Computed values

With LAK on r2SCAN geometries, we obtain for a Zn atom (bonded to 4 O; to 3 O without the defect; 2.33 Å from the defect) at an O vacancy holding one H (charge +1; as H on metal; the missing O was bonded to 2 Ga and 1 Zn; nearest metals Ga at 1.7 Å, Ga at 1.9 Å, Zn at 2.3 Å, Ga at 3.6 Å and In at 3.8 Å) in amorphous InGaZnO4 of low density (4.75 g/cm³) (remark: such values missed their lab check; a learned potential made the glass) a quadrupole coupling C_Q of ⁶⁷Zn of -31.5 MHz.